First-principles data

## Zr4BN2 in C2/m, (001) surface
r2SCAN meta-GGA results
remark: on (001), nearest to Zr
barrier to splitting adsorbed H2O in r2SCAN: 0.05 eV
transition-state energy for splitting H2O in r2SCAN: -0.962 eV

## C1 La1 Mn1 in No. 129
r2SCAN+rVV10 results
formation energy: -0.19 eV/atom

## Cd2SnGeP4 in I-4
evGW0 from r2SCAN results
least direct gap by evGW0: 1.49 eV

## (103)-oriented Ag2 Cu1 S4 Sb1 surface in No. 121
r2SCAN+rVV10 results
remark: perhaps lowered by a distortion
surface energy: 0.55 J/m2

## Cl6 Pb4 S1 in No. 8
HSE06 hybrid DFT results
calculated band gap: 3.10 eV
experimental value: Cl6 Pb4 S1 (Pb4SeBr6 type, Imm2): optical gap = 2.5 eV (reflection spectra)

## (201)-oriented N1 O3 Zr8 surface in No. 12
r2SCAN meta-GGA results
work function: 3.50 eV

## Cd3 Mg1 S4 in No. 31
r2SCAN+rVV10 results
density: 4.17 g/cm³
energy above competing phases: 13 meV/atom
cohesive energy: 3.27 eV/atom

## Cd2 Ni1 Rh3 in No. 166
r2SCAN meta-GGA results
remark: −0.80 eV and −0.43 eV on other faces
adsorption energy of H by r2SCAN: -0.65 eV